First-principles data

Ag substituting for Ru in LaRu2Si2 in I4/mmm (1 in 10) was studied in GGA-PBE, where its density of states within about 0.4 eV of the Fermi level equals 0.494 states/eV per atom. tetragonal TiZrCN (110) in P4/mmm, no. 123 (d<sub>slab</sub> = 6.7 Å) was studied in r2SCAN meta-GGA, where its mean distance to the nearest neighbour equals 2.157 Å, its distance between the film's outermost nuclei equals 4.631 Å and its shortest distance between two atoms equals 2.033 Å. A neutral Ir-on-Sc antisite in SrScIr4 in F-43m (24-atom cell, from the pure elements) was studied in GGA-PBEsol, where its formation energy equals 4.6 eV. Within PET-MAD-S 1.6 (machine-learned potential), monoclinic Pt<sub>3</sub>Au<sub>2</sub>Cu in C2/m, no. 12 is found to have a shear modulus (Hill average) of 49.28 GPa and a Young's modulus (Hill average) of 136.0 GPa. In<sub>Fe</sub> in orthorhombic FeTe (ferrous telluride) in Cmme, no. 67 (doped at 1 in 16, biaxially strained by -2.4% in the (001) plane) was studied in MACE-MPA-0 (machine-learned potential) (remark: doubtful: it includes the strain energy of another functional's geometry), where its substitution energy equals 1.1 eV. Within GGA-PBEsol, a neutral I vacancy (8-fold site) in Li4SrSe2I2 in P4/mmm (36-atom cell) is found to have a net spin moment of the cell of 1 μB and a largest spin moment on one atom of 0.008 μB. Within r2SCAN meta-GGA, anti-CdI2-type ditantalum carbide is found to have a calculated band gap of 0.0 eV. In the lab, it shows a band gap of 0 eV (a metal, no gap). A neutral O vacancy in rock-salt MnO in Fm-3m (32-atom cell) was studied in GGA-PBEsol (remark: not the ground state), where its mean outward shift of the defect site's first shell of neighbours equals -0.086 Å and its largest shift of a host atom equals 0.086 Å. Within DFT-LDA, rock-salt TiC in Fm-3m is found to have a Poisson's ratio (Hill average) of 0.217, a longitudinal speed of sound in a polycrystal of 10.44 km/s, a transverse speed of sound in a polycrystal of 6.275 km/s and an elastic Debye temperature of 970.8 K. In experiments on it, the Poisson's ratio is 0.188 (298 K), the longitudinal speed of sound is 10.03 km/s (298 K), the transverse speed of sound is 6.1 km/s (ceramic, 96% dense, pulse-echo ultrasonic) and the Debye temperature is 923 K. Within PBE+D3(BJ), a sheet of Ti2S3Se in Cm (3 layers) (remark: doubtful) is found to have an electron affinity of 5.8 eV. The (010) surface of GeZrO4 in Cmmm (10.0 Å film) was studied in HSE06@PBE, where its ionization energy equals 8.1 eV. Within AM05, neutral V<sub>O</sub> (next to 2 H) in kieserite-type H<sub>2</sub>FeSO<sub>5</sub> (36-atom host supercell) (remark: not the ground state) is found to have a net spin moment of the cell of 16 μB and a largest spin moment on one atom of 3.611 μB. Within r2SCAN meta-GGA, monoclinic AlB<sub>3</sub>N<sub>2</sub>P<sub>2</sub> (010) in Cm, no. 8 (d<sub>slab</sub> = 4.6 Å) is found to have a surface energy of 0.9 J/m2. rhombohedral Ru<sub>4</sub>Co<sub>3</sub> (11-20) in R-3m, no. 166 (d<sub>slab</sub> = 6.5 Å) was studied in GGA-PBEsol, where its work function equals 4.6 eV. monoclinic Mg<sub>2</sub>CdO<sub>3</sub> (100) in C2/m, no. 12 (d<sub>slab</sub> = 19.8 Å) was studied in revPBE (remark: doubtful: it includes the strain energy of another functional's geometry), where its surface energy equals 0.4 J/m2. Within optB88-vdW, orthorhombic TaIrSi (010) in Pnma, no. 62 (d<sub>slab</sub> = 7.6 Å) is found to have a density of states within about 0.2 eV of the Fermi level of 0.656 states/eV per atom.